Within r2SCAN with half a core hole, an O atom (neighbours Ga at 1.79 Å (which has 4 O), Zn at 1.91 Å (4 O), Zn at 1.93 Å (4 O)) in amorphous InGaZnO4 (defect-free, quenched sample 5, 1 eV broadening, energy scale calibrated to ZnO's measured peak) (remark: such values missed their lab check; a learned potential made the glass) is found to have an O K-edge onset energy (σ = 0.25 Mb) of 531.94 eV, a center of gravity of the O K-edge absorption from 528 to 548 eV of 538.97 eV and an energy position E_max of the only O K-edge XAS maximum of 537.6 eV.

Within r2SCAN with half a core hole, the mean spectrum of 8 random O atoms in amorphous 1:1:4 indium-gallium-zinc oxide (quenched, defect-free, sample ID 1, 1 eV broadening applied, energy calibrant: measured ZnO peak) (remark: such values missed their lab check; a learned potential made the glass) is found to have an O K-edge onset energy (σ = 0.25 Mb) of 531.74 eV, a center of gravity of the O K-edge absorption from 528 to 548 eV of 538.84 eV and an energy position E_max of the only O K-edge XAS maximum of 536.9 eV.

An O atom (of a hydroxyl; neighbours Ga at 2.01 Å (which has 4 O), Zn at 2.07 Å (4 O), In at 2.27 Å (5 O); H at 1.013 Å; 1.01 Å from the defect) at interstitial H (charge +1; as a hydroxyl; nearest metals Ga at 2.4 Å, In at 2.6 Å, In at 2.6 Å, Zn at 2.7 Å and Zn at 2.9 Å) in amorphous 1:3:6 indium-gallium-zinc oxide (smeared by 1 eV, energy axis anchored to the peak position measured for ZnO) was studied in r2SCAN with a full core hole (remark: such values missed their lab check; a learned potential made the glass), where its O K-edge onset energy (σ = 0.25 Mb) equals 533.48 eV, its center of gravity of the O K-edge absorption from 528 to 548 eV equals 539.67 eV, its O K-edge XAS peak position (1st of 2 peaks) equals 535.3 eV and its O K-edge NEXAFS peak energy (2nd peak out of 2) equals 539.0 eV.

An O atom (neighbours Zn at 2.08 Å (which has 4 O), In at 2.11 Å (5 O), In at 2.23 Å (6 O), In at 2.25 Å (5 O)) in non-crystalline In-Zn oxide of metal composition In:Zn = 1:1 (quenched, defect-free, sample ID 2, 1 eV broadening applied, energy calibrant: measured ZnO peak) was studied in LAK with a full core hole on r2SCAN geometries (remark: such values missed their lab check; a learned potential made the glass), where its O K-edge onset energy (σ = 0.25 Mb) equals 531.35 eV, its center of gravity of the O K-edge absorption from 528 to 548 eV equals 538.19 eV, its O K-edge XAS peak position (1st of 4 peaks) equals 532.6 eV, its O K-edge NEXAFS peak energy (2nd peak out of 4) equals 534.0 eV, its O K-edge absorption peak energy (3rd of 4 peaks) equals 537.2 eV and its O K-edge XANES peak energy (peak 4 of 4) equals 542.8 eV.

An O atom (of a hydroxyl; neighbours Zn at 2.12 Å (which has 4 O), In at 2.19 Å (5 O), In at 2.20 Å (6 O); H at 0.982 Å; 0.98 Å from the defect) at interstitial H (charge +1; as a hydroxyl; nearest metals In at 2.5 Å, In at 2.6 Å, Zn at 2.8 Å, In at 3.1 Å and Ga at 3.3 Å) in amorphous 10:1:1 indium-gallium-zinc oxide (smeared by 1 eV, energy axis anchored to the peak position measured for ZnO) was studied in LAK with a full core hole on r2SCAN geometries (remark: such values missed their lab check; a learned potential made the glass), where its O K-edge onset energy (σ = 0.25 Mb) equals 533.80 eV, its center of gravity of the O K-edge absorption from 528 to 548 eV equals 539.04 eV, its O K-edge XAS peak position (1st of 3 peaks) equals 535.5 eV, its O K-edge NEXAFS peak energy (2nd peak out of 3) equals 537.5 eV and its O K-edge absorption peak energy (3rd of 3 peaks) equals 540.5 eV.

Within r2SCAN with a full core hole, an O atom (neighbours Zn at 1.87 Å (which has 4 O), Zn at 1.92 Å (4 O), In at 2.12 Å (5 O); 3.22 Å from the defect) at an O vacancy (charge +2; the missing O was bonded to 1 In, 1 Ga and 2 Zn; nearest metals Zn at 2.4 Å, Zn at 2.4 Å, Ga at 2.6 Å, Zn at 3.3 Å and Ga at 3.4 Å) in amorphous 1:1:2 indium-gallium-zinc oxide (smeared by 1 eV, energy axis anchored to the peak position measured for ZnO) (remark: such values missed their lab check; a learned potential made the glass; includes a lasting rearrangement of the glass) is found to have an O K-edge onset energy (σ = 0.25 Mb) of 531.17 eV, a center of gravity of the O K-edge absorption from 528 to 548 eV of 538.30 eV, an O K-edge XAS peak position (1st of 3 peaks) of 534.6 eV, an O K-edge NEXAFS peak energy (2nd peak out of 3) of 536.1 eV and an O K-edge absorption peak energy (3rd of 3 peaks) of 539.5 eV.

An O atom (neighbours Ga at 1.83 Å (which has 4 O), Ga at 1.97 Å (5 O), In at 2.15 Å (6 O)) in amorphous 4:2:3 indium-gallium-zinc oxide (quenched, defect-free, sample ID 1, 1 eV broadening applied, energy calibrant: measured ZnO peak) was studied in r2SCAN with half a core hole (remark: such values missed their lab check; a learned potential made the glass), where its O K-edge onset energy (σ = 0.25 Mb) equals 532.33 eV, its center of gravity of the O K-edge absorption from 528 to 548 eV equals 538.95 eV, its O K-edge XAS peak position (1st of 2 peaks) equals 534.6 eV and its O K-edge NEXAFS peak energy (2nd peak out of 2) equals 539.8 eV.

An O atom (neighbours In at 2.04 Å (which has 5 O), In at 2.24 Å (5 O), In at 2.26 Å (6 O), In at 2.29 Å (7 O); 2.7 Å from the defect) at an O vacancy (charge 0; the missing O was bonded to 4 In; nearest metals In at 1.6 Å, In at 1.8 Å, In at 2.4 Å, In at 2.5 Å and In at 3.7 Å) in In₂O₃ with an amorphous structure (smeared by 1 eV, energy axis anchored to the peak position measured for ZnO) was studied in r2SCAN with half a core hole (remark: such values missed their lab check; a learned potential made the glass), where its O K-edge onset energy (σ = 0.25 Mb) equals 530.93 eV, its center of gravity of the O K-edge absorption from 528 to 548 eV equals 538.40 eV, its O K-edge XAS peak position (1st of 4 peaks) equals 533.4 eV, its O K-edge NEXAFS peak energy (2nd peak out of 4) equals 537.8 eV, its O K-edge absorption peak energy (3rd of 4 peaks) equals 540.0 eV and its O K-edge XANES peak energy (peak 4 of 4) equals 545.0 eV.